First-principles data

At the r2SCAN level, CaLaS2 (space group P4/mmm) shows an enthalpy of formation of -2.42 eV per atom.
According to r2SCAN, InGaB2As3Sb (space group Cm) has an enthalpy of formation of 0.04 eV per atom.
At the r2SCAN level, Zr3V2CN4 (space group P3m1) (remark: doubtful: it includes the strain energy of another functional's geometry) shows an enthalpy of formation of -1.07 eV per atom.
According to HSE06, MnNi5 (space group P-6m2) has an enthalpy of formation of -0.04 eV per atom.
At the HSE06 level, ZrIr2In (space group Fm-3m) (remark: doubtful: it includes the strain energy of another functional's geometry) shows an enthalpy of formation of -0.74 eV per atom.
At the r2SCAN level, PbHg4Se5 (space group I-4m2) shows an enthalpy of formation of -0.27 eV per atom.
According to HSE06, TiV2Sn (space group Ama2) (remark: doubtful: it includes the strain energy of another functional's geometry) has an enthalpy of formation of -0.15 eV per atom.
At the PET-MAD-S 1.6 (machine-learned potential) level, Cu2InBTe4 (space group I-4) shows an enthalpy of formation of -0.12 eV per atom.
According to LDA, Ti2PtS4Se2 (space group P3m1) (remark: doubtful: it includes the strain energy of another functional's geometry) has an enthalpy of formation of -1.05 eV per atom.
According to rSCAN, LaScRh (space group P4/nmm) has an enthalpy of formation of -0.68 eV per atom.
According to rev-vdW-DF2, Na2InSbI3Br3 (space group P1) (remark: doubtful: it includes the strain energy of another functional's geometry) has an enthalpy of formation of -1.09 eV per atom.
At the LDA level, V2Ir3Sn (space group P4/mmm) (remark: doubtful: it includes the strain energy of another functional's geometry) shows an enthalpy of formation of -0.27 eV per atom.
According to BLYP, YHfTaO6 (space group P42nm) (remark: doubtful: it includes the strain energy of another functional's geometry) has an enthalpy of formation of -3.50 eV per atom.
At the LDA level, ordered BeCl1.5I0.5 (space group Cm) shows an enthalpy of formation of -1.42 eV per atom.
At the HSE06 level, ZnAl2SnN4 (space group I-4) (remark: doubtful: it includes the strain energy of another functional's geometry) shows an enthalpy of formation of -0.73 eV per atom.
According to r2SCAN, ordered AuBr0.5I0.5 (space group P-421m) (remark: doubtful: it includes the strain energy of another functional's geometry) has an enthalpy of formation of -0.22 eV per atom.
According to mBEEF, TlAlMo2O8 (space group P-3m1) has an enthalpy of formation of -2.36 eV per atom.
At the PBEsol level, MgSnCu4 (space group F-43m) shows an enthalpy of formation of -0.15 eV per atom.
According to LDA, Ca3MgO (space group Pm-3m) has an enthalpy of formation of -1.32 eV per atom.
According to N12, ordered Mg0.5Hg0.5S (space group Cm) has an enthalpy of formation of -0.66 eV per atom.
According to MS1, Ga5P3AsSb (space group R3m) (remark: doubtful: it includes the strain energy of another functional's geometry) has an enthalpy of formation of -0.31 eV per atom.
According to MS2, InSb2 (space group P-3m1) has an enthalpy of formation of 0.02 eV per atom.
According to LDA, MoP4 (space group C2/m) has an enthalpy of formation of -0.37 eV per atom.
According to LDA, LiGaSe2 (space group I-42d) has an enthalpy of formation of -0.89 eV per atom.
At the MACE-MPA-0 (machine-learned potential) level, SnPb3Ge8 (space group Cm) shows an enthalpy of formation of 0.15 eV per atom.
According to r2SCAN+rVV10, In5GaAs4Sb2 (space group C222) has an enthalpy of formation of -0.28 eV per atom.
According to rev-vdW-DF2, Ti2MoGa (space group P4/mmm) has an enthalpy of formation of -0.40 eV per atom.
According to HSE06, Ca2Cu3Sn (space group R-3m) (remark: doubtful: it includes the strain energy of another functional's geometry) has an enthalpy of formation of -0.21 eV per atom.
At the RPA@r2SCAN level, GaBF4 (space group I-42m) shows an enthalpy of formation of -2.58 eV per atom.
At the PBEsol level, K2PdF3Br (space group Amm2) shows an enthalpy of formation of -1.94 eV per atom.
According to r2SCAN, CsAuH2 (space group R-3m) (remark: doubtful: it relaxed to a cell whose proportions differ from the given one's by over 8%) has an enthalpy of formation of -0.30 eV per atom.
At the MACE-MPA-0+D3(BJ) (machine-learned potential) level, Sr2HgO2Cl2 (space group C2/m) (remark: doubtful: it relaxed to a cell whose proportions differ from the given one's by over 8%) shows an enthalpy of formation of -2.28 eV per atom.